Calculated properties

With HSE06 on r2SCAN geometries, we obtain for an O atom (bonded to 1 In and 3 Zn; 3.81 Å from the defect) at interstitial H (charge -1; as a hydroxyl; nearest metals Zn at 2.5 Å, In at 2.8 Å, Zn at 2.9 Å, Zn at 3.1 Å and In at 3.1 Å) in amorphous In-Zn oxide (In:Zn = 1:2) (remark: such values missed their lab check; a learned potential made the glass; it may ionize in a larger cell; metals trap two of the electrons, and in HSE06 such forms are almost never as stable as charge +1) a ¹⁷O QCC (C_Q) of 4.00 MHz.